Calculated properties

[r2SCAN+U] Co3(BO3)2 (cobalt orthoborate) (space group P2_12_12): heat capacity per unit mass at constant volume and 298 K = 0.618 kJ/(kg K)
[DFT-r2SCAN] Al2GeO4(OH)2 (space group C2/c): heat capacity per unit mass at constant volume and 298 K = 0.734 kJ/(kg K)
[DFT-r2SCAN] perovskite gadolinium indate: heat capacity per unit mass at constant volume and 298 K = 0.320 kJ/(kg K)
[r2SCAN+rVV10] Cs2Hg3Se4 (cesium mercury selenide) (space group Ibam): heat capacity per unit mass at constant volume and 298 K = 0.185 kJ/(kg K)
[r2SCAN+U] BaMnAlF7 (barium manganese aluminum fluoride) (space group C2/c): heat capacity per unit mass at constant volume and 298 K = 0.589 kJ/(kg K)
[r2SCAN+rVV10] BaGd2Te4 (space group Pnma): heat capacity per unit mass at constant volume and 298 K = 0.178 kJ/(kg K)
[r2SCAN+rVV10] Cs3LaI6 (space group P42/m): heat capacity per unit mass at constant volume and 298 K = 0.190 kJ/(kg K)
[r2SCAN+U] FeMg2O6Sb (space group R3): heat capacity per unit mass at constant volume and 298 K = 0.570 kJ/(kg K)
[DFT-r2SCAN] Cu3PS4 (copper thiophosphate) (space group I-42m): heat capacity per unit mass at constant volume and 298 K = 0.504 kJ/(kg K)
[r2SCAN+U] LiCaUF8 (lithium calcium uranium fluoride) (space group I-4): heat capacity per unit mass at constant volume and 298 K = 0.534 kJ/(kg K)
[DFT-r2SCAN] CuGe4Ho2O12 (space group P-1): heat capacity per unit mass at constant volume and 298 K = 0.398 kJ/(kg K)
[DFT-r2SCAN] M-fergusonite samarium niobate: heat capacity per unit mass at constant volume and 298 K = 0.372 kJ/(kg K)